Computed values

Within r²SCAN, Cd incorporated on the Au sublattice (Cd(Au)) in Au1 C2 Si1 Ta4 (space group P-6m2) (1/4 substitution) is found to have a DOS within ~0.4 eV of EF of 0.396 states/eV per atom.
Within GGA-PBEsol, Sb incorporated on the Si sublattice (Sb(Si)) in C5 Mo4 Si1 W2 (space group P3m1) (1/4 substitution) is found to have a DOS within ~0.4 eV of EF of 0.385 states/eV per atom.
A neutral Cu antisite on the In site (Cu(In)) in Cu9 In2 Sc1 (space group C2/m) (cell size N_atoms = 36) was studied in r²SCAN, where its DOS within ~0.4 eV of EF equals 0.457 states/eV per atom.
Fr2CuF6 (space group Fm-3m) was studied in r²SCAN, where its DOS within ~0.4 eV of EF equals 0.312 states/eV per atom, its spin polarization around the Fermi energy equals 99.75 % and its largest local spin magnetic moment μ_spin equals 0.623 μB.
Ir incorporated on the Se sublattice (Ir(Se)) (site 3 of 3) in Se3 Zr1 (space group P21/m) (1/24 substitution) was studied in r2SCAN-L, where its DOS within ~0.4 eV of EF equals 0.160 states/eV per atom, its spin polarization around the Fermi energy equals -22.86 %, its M_tot per cell equals 1 μB and its largest local spin magnetic moment μ_spin equals 0.797 μB.
A neutral Pt vacancy (V(Pt)) in Pt1 Ru1 (space group P4/nmm) (cell size N_atoms = 36) was studied in r2SCAN+SOC, where its DOS within ~0.4 eV of EF equals 0.945 states/eV per atom.
Ca4Ir (space group Pm-3m) was studied in GGA-PBEsol, where its DOS within ~0.4 eV of EF equals 0.657 states/eV per atom.
Within r²SCAN, Au incorporated on the Mg sublattice (Au(Mg)) in Cu1 Mg1 Zr4 (space group P4/mmm) (1/4 substitution) is found to have a DOS within ~0.4 eV of EF of 0.805 states/eV per atom.
In incorporated on the Al sublattice (In(Al)) in Al4 Cu3 Ru1 (space group P4/mmm) (1/16 substitution) was studied in HSE, where its DOS within ~0.4 eV of EF equals 0.280 states/eV per atom.
Te incorporated on the Se sublattice (Te(Se)) in Cu2 In1 S2 Se1 (space group Cc) (1/6 substitution) was studied in r²SCAN, where its DOS within ~0.4 eV of EF equals 0.466 states/eV per atom.
Ti4C3Sb (space group P63/mmc) was studied in revTPSS, where its DOS within ~0.4 eV of EF equals 0.414 states/eV per atom.
Ag7 Al3 (space group P-1) was studied in r2SCAN+SOC, where its DOS within ~0.4 eV of EF equals 0.252 states/eV per atom.
Within GGA-PBEsol, Hf substituting for Zr in ZrNiAl (space group P-62m) (1 in 9) is found to have a DOS within ~0.4 eV of EF of 0.567 states/eV per atom.
Within MS1, Sn2 Ta5 V1 (space group P-4m2) is found to have a DOS within ~0.4 eV of EF of 1.038 states/eV per atom.
Within LDA, a neutral La vacancy (V(La)) in Ca1 La2 Si2 (space group P4/mbm) (cell size N_atoms = 30) is found to have a DOS within ~0.4 eV of EF of 0.681 states/eV per atom.
Within LDA, As substituting for N in FeCo2PdN (space group P2/m) (1 in 6) is found to have a DOS within ~0.4 eV of EF of 1.077 states/eV per atom, a spin polarization around the Fermi energy of -48.06 %, a M_tot per cell of 31.16 μB and a largest local spin magnetic moment μ_spin of 2.596 μB.
Se substituting for C (next to 6 Zr) in Al4Zr2C5 (space group C2/m) (1 in 15) was studied in GGA-PBEsol (remark: doubtful: it relaxed to a cell whose proportions differ from the given one's by over 8%), where its DOS within ~0.4 eV of EF equals 0.169 states/eV per atom.
Within SCAN, B1 In5 N3 P3 (space group P3m1) is found to have a DOS within ~0.4 eV of EF of 0.075 states/eV per atom.
Within r²SCAN, Ge incorporated on the Si sublattice (Ge(Si)) (next to 3 Fe and 6 Ti) in Fe1 Si1 Ti1 (space group P-62m) (1/9 substitution) (remark: doubtful: the average over energy may be far from the value at the Fermi level itself, and can even change the other way) is found to have a DOS within ~0.4 eV of EF of 0.597 states/eV per atom and a spin polarization around the Fermi energy of 13.83 %.
Within HSE, Te4 Ti5 (space group I4/m) is found to have a DOS within ~0.4 eV of EF of 0.613 states/eV per atom.
Within optB88-vdW, 4Hc-TaSe2 is found to have a DOS within ~0.4 eV of EF of 0.673 states/eV per atom.
A neutral Cs vacancy (V(Cs)) in Br6 Cs2 Ta1 (space group Fm-3m) (cell size N_atoms = 36) was studied in r2SCAN+SOC, where its DOS within ~0.4 eV of EF equals 0.659 states/eV per atom.
Within optPBE-vdW, Pd13Ni2 (space group P-1) is found to have a DOS within ~0.4 eV of EF of 1.607 states/eV per atom, a spin polarization around the Fermi energy of -29.77 % and a largest local spin magnetic moment μ_spin of 0.939 μB.
Within vdW-DF3-opt2, Y8Sn5Bi (space group I-4) is found to have a DOS within ~0.4 eV of EF of 0.688 states/eV per atom.
Ag14 Ga1 Ge1 (space group Amm2) was studied in r2SCAN+SOC, where its DOS within ~0.4 eV of EF equals 0.276 states/eV per atom.
Ta substituting for Nb in Cs2NaNbOF5 (space group I4mm) (1 in 4) was studied in HSE, where its DOS within ~0.4 eV of EF equals 0.271 states/eV per atom.
Within HSEsol, a neutral Ti vacancy (V(Ti)) (site 4 of 4) in C2 Hf1 N3 Ti4 (space group R3m) (cell size N_atoms = 40) is found to have a DOS within ~0.4 eV of EF of 0.215 states/eV per atom.
A neutral Al vacancy (V(Al)) in Al4 Nb1 Zr1 (space group F-43m) (cell size N_atoms = 24) was studied in r²SCAN, where its DOS within ~0.4 eV of EF equals 0.287 states/eV per atom.
Within GGA-PBEsol, Sc6RuIr4 (space group Immm) is found to have a DOS within ~0.4 eV of EF of 0.448 states/eV per atom, a Voigt–Reuss–Hill shear modulus of 62.69 GPa, a Young's modulus (Voigt–Reuss–Hill average) of 164.7 GPa, an ω_max(Γ) of the simulation cell of 313.8 cm-1, an alloy formation enthalpy from the Immm parent compounds Sc6Ir5 and Sc6Ru5 of -10.26 meV per atom and a Poisson's ratio (Hill) of 0.314.
A neutral Mg-on-Pd antisite in Mg5Pd (space group P4/mmm) (24-atom cell) was studied in vdW-DF-cx, where its DOS within ~0.4 eV of EF equals 0.385 states/eV per atom.
Within r2SCAN+SOC, Zn incorporated on the Al sublattice (Zn(Al)) in Al1 C2 Hf1 (space group P4/mmm) (1/8 substitution) is found to have a DOS within ~0.4 eV of EF of 0.494 states/eV per atom.
A neutral Zn vacancy (14-fold site) in ScCu2Zn10 (space group P-1) (26-atom cell) was studied in GGA-PBEsol, where its DOS within ~0.4 eV of EF equals 0.372 states/eV per atom.